MgZn₂O₃ (R3m) | G₀W₀@r²SCAN (with r²SCAN's spin-orbit coupling added) | theoretical least direct gap by G0W0 with spin-orbit coupling: 3.64 eV | theoretical excess of the least direct gap over the band gap by G0W0 with spin-orbit coupling: 0.00 eV